According to r2SCAN meta-GGA, ordered Cd$_{0.75}$Zn$_{0.25}$Te [R3m, no. 160] has a harmonic mean of the directional hole effective masses of 0.221 m₀.
At the DFT (PBEsol) level, Al$_2$Cu$_2$O$_3$S [Cm, no. 8] shows a lowest Γ-point phonon frequency excluding acoustic modes (imaginary reported as negative) of 82.42 cm^-1.